Calculated properties

Calculations on F substituting for O in CuO (P42/mmc) (12.5% F) with DFT-HSE06 yield a mean density of states in a window of roughly ±0.4 eV centred on EF of 0.424 states/eV per atom.
With AM05, we obtain for Sc₂Pt₁₁AuIn₂ (No. 139) a mean density of states in a window of roughly ±0.4 eV centred on EF of 0.557 states/eV per atom.